Computed values

CaCu in Cmcm
functional: SevenNet-0 (machine-learned potential)
remark: without LO-TO splitting
top zone-centre optical mode: 175 cm⁻¹

Zr2Si in I4/mcm, +0.8% biaxial strain in the (001) plane
functional: DFT (PBEsol)
remark: without LO-TO splitting
top zone-centre optical mode: 333 cm⁻¹

Ge5 S1 Se3 Te1 in R3m
functional: MACE-MPA-0 (machine-learned potential)
remark: without LO-TO splitting
top zone-centre optical mode: 226 cm⁻¹

Ti4WCu3 in P4/mmm
functional: DFT (PBEsol)
remark: without LO-TO splitting
top zone-centre optical mode: 288 cm⁻¹

N3 Ta1 Ti2 in R32
functional: PET-OMat-S (machine-learned potential)
remark: without LO-TO splitting
top zone-centre optical mode: 591 cm⁻¹

Cl6 Pb1 Rb2 in P-3m1, cell parameters taken from Cs2PbCl6
functional: HSE06 hybrid DFT
remark: without LO-TO splitting
top zone-centre optical mode: 274 cm⁻¹

CsCl-type RuSi, [110]–[001] shear strain: +3.38%
functional: r2SCAN meta-GGA
remark: without LO-TO splitting
top zone-centre optical mode: 278 cm⁻¹

Gd3 Na2 Rb1 S6 in C2/m
functional: DFT (PBEsol)
remark: without LO-TO splitting
top zone-centre optical mode: 271 cm⁻¹